Calculated properties

* elemental silicon, Fe-H pair (Feᵢ–Hᵢ), charge +2, spin 3/2, about Cs symmetry, nucleus: Si with 1 H at 1.59 Å, 3 Si at 2.34 to 2.41 Å and 1 Fe at 2.47 Å, 2.47 Å from the atom with the most spin: r2SCAN on HSE06 geometries (remark: rough, as it's sensitive to the k-mesh; the isotropic part lacks core polarization) isotropic part of the ²⁹Si hyperfine tensor -6.48 MHz, ²⁹Si anisotropic hyperfine parameter b (with A∥ = a + 2b) -3.87 MHz
* low quartz (silicon dioxide), C-Sn pair (C_O–Sn_Si), charge -1, spin 1/2, about C1 symmetry, nucleus: Si with 3 O at 1.62 to 1.65 Å and 1 C at 1.78 Å, 1.78 Å from the atom with the most spin: DD-PBE0 on HSE06 geometries (remark: the isotropic part lacks core polarization) isotropic part of the ²⁹Si hyperfine tensor 44.7 MHz, ²⁹Si anisotropic hyperfine parameter b (with A∥ = a + 2b) -2.66 MHz
* β-trisilicon tetranitride, antisite N on the Si sublattice (N_Si), charge 0, spin 1/2, about C1 symmetry, nucleus: Si with 4 N at 1.72 to 1.79 Å, 2.76 Å from the atom with the most spin: r2SCAN on HSE06 geometries (remark: the isotropic part lacks core polarization) isotropic part of the ²⁹Si hyperfine tensor -5.18 MHz, ²⁹Si anisotropic hyperfine parameter b (with A∥ = a + 2b) -1.54 MHz
* 4H-SiC in P63mc, interstitial N, 4H polytype, charge +2, spin 1/2, about Cs symmetry, nucleus: Si with 4 C at 1.84 to 1.90 Å, 2.65 Å from the atom with the most spin: r2SCAN on HSE06 geometries (remark: the isotropic part lacks core polarization) isotropic part of the ²⁹Si hyperfine tensor -52.3 MHz, ²⁹Si anisotropic hyperfine parameter b (with A∥ = a + 2b) -13.7 MHz
* disilicon dinitride oxide in Cmc2₁, No. 36, vacancy-H pair (V_O–Hᵢ), charge -2, spin 1/2, about C1 symmetry, nucleus: Si with 3 N at 1.79 to 1.83 Å and 1 Si at 2.29 Å, 2.29 Å from the atom with the most spin: DD-PBE0 on HSE06 geometries (remark: the isotropic part lacks core polarization) isotropic part of the ²⁹Si hyperfine tensor -119 MHz, ²⁹Si anisotropic hyperfine parameter b (with A∥ = a + 2b) -19.7 MHz